* In$_{2}$Al$_{2}$NAs$_{3}$ [Amm2, No. 38]: EV93 electronic density of states near the Fermi level (within about 0.2 eV) 0.102 states/eV per atom
* cubic AlN [F-43m, No. 216], [001], [110] shear strain component = +3.6%: PBEsol ΔE vs. the undeformed cell 7.585 meV per atom, shear component of the stress tensor 6.436 GPa
* TaSi2 [Cmcm], on the lattice of ZrSi2: MS-PBEl electronic density of states near the Fermi level (within about 0.2 eV) 0.441 states/eV per atom
* MoRhNi [P6$_{3}$/mmc, No. 194]: PBEsol atomic volume 13.1 Å3/atom
* 8H-SiC: HSE12s calculated band-gap energy 2.67 eV [expt.: band gap 2.86 eV (8H, indirect, exciton gap)]
* Pb5SnS5Se [P3m1]: HSE06 calculated E$_{g}$^dir 0.693 eV
* MgPb$_{4}$S$_{5}$ [R-3m, No. 166]: r2SCAN a 4.102 Å, lattice parameter c 51.10 Å, D$_{calc}$ 6.780 g/cm^3, average nearest-neighbor distance ⟨d$_{NN}$⟩ 2.891 Å
* Mg$_{6}$Ir$_{2}$Au [P-3m1, No. 164]: PET-OMAD-S (machine-learned potential) atomic volume 16.8 Å3/atom
* TaNi$_{2}$B$_{4}$ [Immm, No. 71]: HSE06 calculated band-gap energy 0.00 eV
* Sr$_{6}$SSe$_{3}$Te$_{2}$ [C2/m, No. 12]: PBEsol bulk elastic modulus 42 GPa
* NaLiTa$_{2}$S$_{4}$ [P-3m1, No. 164], biaxial ε$_{∥}$ = -1%, (0001) plane: HSE06 atomic volume 16.3 Å3/atom
* Co3NiFe4 [Im-3m]: MEAM (force field) lowest optical-branch frequency at the BZ center (negative for an imaginary mode) 62.34 1/cm